Simulation summary

trigonal InSnSe₃ (space group P3̄1m, #162), two-dimensional structure, 2 layers by HSE06+D3 => ionization potential 6.07 eV
monoclinic Al₆P₅Sb(100) surface (space group C2, #5), 11.8 Å film by r2SCAN+D3(BJ) => ionization potential 5.50 eV
orthorhombic Ag₂GeS₂Se(110) surface (space group Cmc2₁, #36), 18.0 Å film by DFT-LDA => ionization potential 5.65 eV
tetragonal HgZn₂SSe₂(100) surface (space group I4̄m2, #119), 6.0 Å film by GGA-PBEsol => ionization potential 5.39 eV
tetragonal K₂CdGeO₄(100) surface (space group I4̄, #82), 5.9 Å film by r2SCAN+D3(BJ)-ATM => ionization potential 4.53 eV
Mg₂BN₂Br, film, in (010) orientation,, about 10 Å thick by HISS => ionization potential 6.39 eV
MgSnN2 (space group I-42d), (110) surface, 8.5 Å film by GGA-PBEsol => ionization potential 5.18 eV
tetragonal Ag₂WSe₄ (space group I4̄2m, #121), two-dimensional structure, 2 layers by HSE => ionization potential 5.64 eV
monoclinic AcHO₂(100) surface (space group P2₁, #4), 8.5 Å film by MS2 => ionization potential 4.55 eV
AgAlS2 (space group Pna21), (100) surface, 13.2 Å film by r²SCAN => ionization potential 6.19 eV
rhombohedral lutetium oxybromide (space group R3̄m, #166), two-dimensional structure, 1 layer by r2SCAN+D3(BJ) => ionization potential 7.44 eV
Ti₂TeSe₆, two-dimensional structure by r²SCAN => ionization potential 5.60 eV
Ga5N2P2Sb (space group R3m), (11-20) surface, 7.3 Å film by GGA-PBEsol => ionization potential 4.45 eV
Sr2GeAsSb (space group P-1), (100) surface, 13.5 Å film by rVV10 => ionization potential 3.73 eV
Ba3MgGe2 (space group Ibam), (010) surface, 7.7 Å film by r2SCAN+D3(BJ) => ionization potential 1.76 eV
Tl2Cu2HfSe4 (space group C2/m), (010) surface, 3.8 Å film by HSE => ionization potential 5.83 eV
tetragonal Cs₂MgSnTe₄(100) surface (space group I4̄2m, #121), 13.6 Å film by PBEsol+D3(BJ) => ionization potential 5.23 eV
rhombohedral SbSeCl (space group R3̄m, #166), two-dimensional structure, 5 layers by rVV10 (remark: doubtful) => ionization potential 6.42 eV
orthorhombic ordered HgSe₀.₅Te₀.₅(100) surface (space group Pmn2₁, #31), 9.0 Å film by r²SCAN => ionization potential 5.32 eV
CuZrF6 (space group C2/m), (001) surface, 12.4 Å film by PBEsol+U => ionization potential 8.98 eV
tetragonal germanium telluride(100) surface (space group P4/m, #83), 11.1 Å film by r²SCAN => ionization potential 4.65 eV
monoclinic CoSI (space group C2/m, #12), two-dimensional structure, 1 layer by SCAN+rVV10 => ionization potential 5.38 eV
orthorhombic Y₂SSe₂(010) surface (space group Immm, #71), 8.4 Å film by r²SCAN => ionization potential 5.56 eV
monoclinic Mg₂Cd₃Se₂Te₃(010) surface (space group Cm, #8), 6.7 Å film by r²SCAN => ionization potential 5.78 eV
HfZrSn₂S₈, film, in (100) orientation,, about 12 Å thick by GGA-PBEsol => ionization potential 5.98 eV
Re2SSe3 (space group P-1), sheet, 2 layers by HISS => ionization potential 6.03 eV
tetragonal CsLiMgS₂(100) surface (space group I4̄m2, #119), 6.2 Å film by HSE => ionization potential 4.99 eV
tetragonal Pb₃SnSe₃Te(110) surface (space group P4mm, #99), 12.6 Å film by WC => ionization potential 4.05 eV
AgBSe2 (space group P-1), sheet, 1 layer by N12-SX => ionization potential 5.96 eV
monoclinic InBiS₂(010) surface (space group C2/m, #12), 5.6 Å film by DFT-LDA => ionization potential 5.32 eV
ScSCl (space group Pmmn), sheet, 1 layer by DFT-LDA => ionization potential 6.86 eV
monoclinic Zn₅SSe₂Te₂(010) surface (space group Cm, #8), 6.1 Å film by GGA-PBEsol => ionization potential 5.49 eV